| formula | symmetry | theory | solid's zero-point energy above the free molecule's [kJ/mol] | entropy of sublimation at 150 K and 1 bar [J/(K mol)] |
|---|---|---|---|---|
| POCl₂F | Pnma | r2SCAN+rVV10 | 2 | 176 |